Calculated properties

| Formula | Symmetry | Case | Theory | Remark | Result |
|---|---|---|---|---|---|
| dried amorphous SiO2 surface exposing strained Si sites (free OH density 1.4 nm⁻²) | - | reaction O-H* + SnCl4 → O-SnCl3* + HCl, supercell area 1.45 nm², p_gas = 10 Pa | transition-state theory on rev-vdW-DF2//r²SCAN+rVV10 | this method missed its lab check on sticking probabilities; one patch of a glass that a learned potential made; the slab has a lower form; with estimated vibrations | log10 of the net rate per site in s⁻¹ at 150 °C, for this reaction in the absence of competing ones -3.6; log10 of the net rate per site in s⁻¹ at 250 °C, for this reaction in the absence of competing ones -2.9; log10 of the net rate per site in s⁻¹ at 350 °C, for this reaction in the absence of competing ones -2.4; log10 of the net rate per site in s⁻¹ at 450 °C, for this reaction in the absence of competing ones -2.0 |
| hydroxylated m-ZrO2(-111) with 4.5 × 10¹⁴ bridging OH/cm² | - | reaction OH* + AcOH → OAc* + H2O (AcOH = acetic acid), supercell area 1.33 nm², p_gas = 10 Pa | transition-state theory on optB88-vdW//r²SCAN+rVV10 | not checked against measurements; an upper limit; the product isn't quite the equation's | Arrhenius activation energy for desorption of the gaseous product at 250 °C 0.41 eV; log10 k in s⁻¹ for the product desorption step at 250 °C 12.6 |
| an isolated pair of neutral He and Mn atoms | - | lowest electronic state found | scalar-relativistic r²SCAN | - | splitting between the two lowest-energy electron configurations found (R = 0.4 Å) 0.18 eV; splitting between the two lowest-energy electron configurations found (R = 0.45 Å) 0.09 eV; splitting between the two lowest-energy electron configurations found (R = 0.5 Å) 0.04 eV; splitting between the two lowest-energy electron configurations found (R = 0.6 Å) 0.02 eV; splitting between the two lowest-energy electron configurations found (R = 0.7 Å) 0.08 eV; splitting between the two lowest-energy electron configurations found (R = 0.8 Å) 0.24 eV |
| pristine TiN(100) against an amorphous SiO2 surface carrying 4.1 OH groups per nm² | - | initial uptake of tricarbonyl(cycloheptatriene)molybdenum after the inhibitor butanal (100 Pa; a layer with a one-molecule gap in each cell wherever it stays), precursor pressure of 10 Pa | transition-state theory on r²SCAN+rVV10 (no better than guessing on published processes) | this method missed its lab check on sticking probabilities; first steps on ideal surfaces, not a film's selectivity; one patch of a glass that a learned potential made; the limits are for a further step that takes 1 s or no time; the slab has a lower form; this approach missed its lab check on selectivity; uptake on SiO2 may be too low; uptake on TiN(100) is rough | lower bound on log₁₀(r_TiN(100)/r_SiO2) at 250 °C -12.6; lower bound on log₁₀(r_TiN(100)/r_SiO2) at 350 °C -10.6; upper limit of log10 of the uptake rate on TiN(100) over that on SiO2 at 250 °C -9.9; upper limit of log10 of the uptake rate on TiN(100) over that on SiO2 at 350 °C -6.2 |
| W(110) (clean surface) | - | N atom (in C8H23N4Zr; bonded to 2 C and Zr) of reacted Zr(NMe2)4 (split into C8H23N4Zr (on W) and H (on W)), adsorbed at an areal density of 0.88/nm² | r²SCAN on r²SCAN+rVV10 geometries | other products may be lower | ground-state QTAIM charge of N -1.28 e |
| amorphous WO3 with 4.1 × 10¹⁴ OH/cm² (model of W native oxide) | - | H2 adsorbed on a full inhibitor layer of (dimethylamino)trimethylsilane (bound by SiMe3(NMe2) + H* → SiC3H9* + C2H7N; 2.7 per nm²), 1.46 nm² supercell | transition-state theory on optB88-vdW//r²SCAN+rVV10 | r2SCAN+rVV10 missed its lab check on layers' densities and losses; one patch of a glass that a learned potential made | log10 of the rate coefficient for molecular desorption in s⁻¹ at 150 °C 12.6; log10 of the rate coefficient for molecular desorption in s⁻¹ at 250 °C 12.7; log10 of the rate coefficient for molecular desorption in s⁻¹ at 350 °C 12.7; log10 of the rate coefficient for molecular desorption in s⁻¹ at 450 °C 12.7 |
| bare (100)-oriented silicon surface with asymmetric dimers in a primitive (2×2) pattern | - | O atom (in CO; bonded to C) of reacted Mo(CO)6 (split into C5MoO5 (on Si) and CO (on Si)), adsorbed at an areal density of 0.85/nm² | HSE06 ΔSCF on r²SCAN+rVV10 geometries | not checked against measurements; other products may be lower; less sure, as electrons probably drifted into a level that the hole pulls down | core-level O 1s binding-energy shift (relative to O bonded to C in gaseous hexacarbonylmolybdenum) -1.07 eV |
| C | Fd-3m | Al on C's site, charge -1, no free-carrier scattering | PBEsol (partly with r²SCAN force constants) + T-matrix and Boltzmann transport | the same calculation in r2SCAN missed its lab check on dopants that give free carriers | κL at 300 K with 1 × 10¹⁷ defects/cm³ 2300 W/(m K); κph (T = 300 K, n_def = 1 × 10¹⁸ cm⁻³) 2180 W/(m K); phonon thermal conductivity at 300 K and a defect density of 1 × 10¹⁹ cm⁻³ 1620 W/(m K); lattice thermal conductivity at 300 K for a defect concentration of 1 × 10²⁰ cm⁻³ 781 W/(m K); lattice thermal conductivity κL (300 K, 1e21 defects/cm³) 305 W/(m K) |